Computed values

RPBE run on Ti at the Σ9 (114)[1-10] symmetric tilt grain boundary in bcc Mo, 1.19 solute atoms per nm² (remark: the same calculation in r2SCAN missed its lab check) finished: minimum segregation energy over all sites, relative to the most stable bulk Mo site (negative if bound) = -0.26 eV